We ran DFT (r2SCAN) on HfNi2Pd [P4/mmm] and found that its 5d-projected electron count per Hf site in the occupied bands is 3.1, its occupied Hf 5d band center relative to the Fermi level is -4.00 eV, its 3d-projected electron count per Ni site in the occupied bands is 8.9, its occupied Ni 3d band center relative to the Fermi level is -2.59 eV, its 4d-projected electron count per Pd site in the occupied bands is 9.2 and its occupied Pd 4d band center relative to the Fermi level is -4.73 eV.

When Y4GaSbN [Cmcm, orthorhombic] is calculated with DFT (r2SCAN), the 4d-projected electron count per Y site in the occupied bands is 1.9, the occupied Y 4d band center relative to the Fermi level is -2.60 eV, the 4s-projected electron count per Ga site in the occupied bands is 1.2, the occupied Ga 4s band center relative to the Fermi level is -6.29 eV, the 4p-projected electron count per Ga site in the occupied bands is 2.7 and the occupied Ga 4p band center relative to the Fermi level is -1.51 eV.

When Ca5Au12Al2 [C2/m, monoclinic] is calculated with DFT (r2SCAN), the 5d-projected electron count per Au site in the occupied bands is 9.8, the occupied Au 5d band center relative to the Fermi level is -4.86 eV, the 3p-projected electron count per Al site in the occupied bands is 2.5 and the occupied Al 3p band center relative to the Fermi level is -4.09 eV.

When Mg14FeZn [Amm2, orthorhombic] is calculated with DFT (r2SCAN), the 3d-projected electron count per Fe site in the occupied bands is 6.8, the occupied Fe 3d band center relative to the Fermi level is -2.91 eV, the 3d-projected electron count per Zn site in the occupied bands is 10 and the occupied Zn 3d band center relative to the Fermi level is -7.38 eV.

We ran r2SCAN+rVV10 on KRhNpSe3 [P21/m, monoclinic] and found that its 3p-projected electron count per K site in the occupied bands is 6.0, its occupied K 3p band center relative to the Fermi level is -14.14 eV, its 4d-projected electron count per Rh site in the occupied bands is 8.1, its occupied Rh 4d band center relative to the Fermi level is -2.62 eV, its 6d-projected electron count per Np site in the occupied bands is 2.2 and its 5f-projected electron count per Np site in the occupied bands is 4.1.

We ran DFT (r2SCAN) on Y3Zn3Ge2 [Cmcm] and found that its 4p-projected electron count per Ge site in the occupied bands is 3.6 and its occupied Ge 4p band center relative to the Fermi level is -2.65 eV.

We ran r2SCAN+rVV10 on Ba3BiI3 [Pm-3m, cubic] and found that its 5p-projected electron count per Ba site in the occupied bands is 6.0, its occupied Ba 5p band center relative to the valence band maximum is -14.00 eV, its 6s-projected electron count per Bi site in the occupied bands is 1.8, its occupied Bi 6s band center relative to the valence band maximum is -9.40 eV, its 6p-projected electron count per Bi site in the occupied bands is 5.0 and its occupied Bi 6p band center relative to the valence band maximum is -0.89 eV.

When EuScIn6 [P4/mmm, tetragonal] is calculated with DFT (r2SCAN), the 5d-projected electron count per Eu site in the occupied bands is 2.2, the occupied Eu 5d band center relative to the Fermi level is -2.59 eV, the 4f-projected electron count per Eu site in the occupied bands is 6.8, the occupied Eu 4f band center relative to the Fermi level is -0.58 eV, the 3d-projected electron count per Sc site in the occupied bands is 2.0 and the occupied Sc 3d band center relative to the Fermi level is -1.62 eV.